DFT results

## Cu3Sn (P63/mmc), (11-20) surface, 13.7 Å film
LDA results
remark: doubtful: it includes the strain energy of another functional's geometry
surface energy σ: 1.60 J/m^2

## rhombohedral CCr2Zn (R-3m), (11-20) slab, 8.4 Å film
MACE-MPA-0 (machine-learned potential) results
surface energy σ: 2.32 J/m^2

## monoclinic HfK2Li2Se4 (C2/m), (0 1 0) slab, 6.0 Å film
N12-SX results
remark: doubtful: it includes the strain energy of another functional's geometry
surface energy σ: 0.54 J/m^2

## tetragonal Ag2AlTi (P4/mmm), (1 1 0) slab, 6.3 Å film
MACE-MPA-0 (machine-learned potential) results
surface energy σ: 1.13 J/m^2

## monoclinic Pd5V2 (C2/c), (0 0 1) slab, 3.5 Å film
PBEsol results
surface energy σ: 2.21 J/m^2

## tetragonal CdSnTe4Zn2 (I-4), (1 0 0) slab, 13.0 Å film
PBEsol results
remark: doubtful: the cells may differ in a second way, such as a distortion that only some of them made, so their differences needn't come from the stated change
surface energy σ: 0.38 J/m^2

## tetragonal ordered Mg0.5Hg0.25Zn0.25S (I-42m), (1 0 0) slab, 11.3 Å film
HSE06 results
surface energy σ: 0.93 J/m^2

## monoclinic Ni3Se4Te2 (C2/m), (1 1 0) slab, 3.6 Å film
HSEsol results
remark: doubtful: it includes the strain energy of another functional's geometry
surface energy σ: 0.48 J/m^2